DFT results

Q: What does r²SCAN+rVV10 give for Sr2BiI (R-3m)?
A: The ε_s is 11.6.

Task: estimate the r²SCAN+rVV10 result for cubic Zn3BeSe4 (#215).
Answer: ε_s 8.9

Q: What does r²SCAN+rVV10 give for cubic potassium hexafluoronickelate(IV) (K2NiF6) (#225)?
A: The ε_s is 4.5.

Q: What does r2SCAN give for cubic Cs2TlAlF6 (#225)?
A: The ε_s is 10.1.